| formula | symmetry | system | theory | ionization energy [eV] |
|---|---|---|---|---|
| LiCdBO3 | P-1 | (001) surface, 5.5 Å film | PBEsol | 6.01 |